Calculated properties

crystal; symmetry; functional; long-wavelength index of refraction; clamped-ion dielectric permittivity ε(∞); index of refraction n for 589 nm light; birefringence in the long-wavelength limit; Δn at 589 nm; reciprocal dispersive power
Cs6Cl5F; C2/m, #12; r2SCAN+rVV10 shifted to the HSE06 gap; 1.58; 2.50; 1.60; 0.001; 0.001; 50
Ba2HOBr; Cmme; r2SCAN+rVV10 shifted to the HSE06 gap; 1.87; 3.49; 1.91; 0.035; 0.040; 29